Computed values

[r²SCAN+rVV10] C13H12Cl2O6Zn (P-1): n(O 2p) per atom summed over filled states = 4.5, DOS-weighted average of E − E_VBM over occupied O 2p states = -4.66 eV, n(Cl 3p) per atom summed over filled states = 5.1, DOS-weighted average of E − E_VBM over occupied Cl 3p states = -3.66 eV
[DFT (r2SCAN)] AlGa6Zn (Amm2): imaginary dielectric function ε2 (interband only) at 3 eV = 12, imaginary dielectric function ε2 (interband only) at 5 eV = 1.8
[hybrid DFT (HSE06)] Pb3K5As3 (Pnma): computed lowest direct bandgap = 1.26 eV, computed band gap with SOC = 1.00 eV, computed lowest direct energy gap with spin–orbit effects = 1.00 eV
[DFT (r2SCAN)] Rh4TmGe2 (Pnma): cell volume per atom = 15.3 Å^3/atom